Simulation summary

the dipolar dissociation (DD) channel e⁻ + InClI → Cl⁻ + [InI]⁺ + e⁻ (gas phase) was studied in B2GP-PLYP-D3(BJ)//ωB97X-D3(BJ) (remark: not checked against measurements), where its Eth (thermochemical, 0 K) equals 7.16 eV.

The reaction Mo(CO)6 → Mo(CO)5* + CO at a full inhibitor layer of (dimethylamino)trimethylsilane (bound by SiMe3(NMe2) + H* → SiC3H9* + C2H7N; 2.8 per nm²), less one molecule per cell, on a-SiO2 with an OH site density of 4.1 sites/nm² (lateral cell area: 1.45 nm²) was studied in r2SCAN+rVV10 (remark: one patch of a glass that a learned potential made; the slab has a lower form), where its reacting Mo-O distance at the transition state equals 3.05 Å and its reacting Mo-C distance at the transition state equals 3.15 Å.

the Σ3 [1-10] asymmetric tilt CSL boundary joining the (110) and (114) planes in diamond-cubic germanium was studied in DFT (PBEsol) (remark: not checked against measurements; may depend on the cell's size), where its work of separation into two free surfaces equals 1.74 J/m^2.

An O atom (bonded to 1 Ga and 2 Zn at 1.81 to 2.02 Å) in amorphous InGaZnO4 generated with a cooling rate of 270 K/ps (quenched sample no. 5, free of defects) was studied in LAK on r2SCAN geometries (remark: such values missed their lab check; a learned potential made the glass), where its ¹⁷O C_Q equals 4.03 MHz.

Within DFT-LDA, wurtzite-structure GaN containing 16.7 at.% magnesium and 16.7 at.% zirconium relative to total cations ((0001) film, εxx = εyy = +2%, single SQS cell (Ga32Mg8Zr8N48)) (remark: not checked against measurements) is found to have a lattice constant a of 3.326 Å and a c-axis lattice parameter of 5.063 Å.

Within r2SCAN+rVV10, the 180° DW on (31-40) in wurtzite-type LiI (IDB* with kinks 3.5 u.c. apart, migration step = shift of the existing kinks, -3% biaxial strain ⊥ c) (remark: not checked against measurements) is found to have a domain wall formation energy per unit area of 41.3 mJ/m², a domain-wall motion barrier per unit wall area of 22.0 mJ/m², a field for barrierless sideways motion of the domain wall as a whole at T = 0 K of 21 MV/cm and a polarization jump across the domain wall of 49.9 μC cm⁻².

Within HSE06 (relaxed in HSE06), interstitial H in amorphous In-Ga-Zn oxide (In:Ga:Zn = 1:2:1) (171-atom sample no. 6) (remark: a learned potential made the glass; not checked against measurements; the RPA puts such levels lower in energy) is found to have an E_CBM − ε(+1/-1) for the lowest-energy site at each q (hydride only at q = -1) of -0.71 eV and an energy separation EC − ET for the +1/-1 transition between the lowest-energy sites of the two charge states of -0.40 eV.

Within rev-vdW-DF2, the dissociation of adsorbed CH2CH into adsorbed CH2C and H on Ru(0001) (remark: not checked against measurements) is found to have an energy of reaction with all species adsorbed separately of -0.52 eV.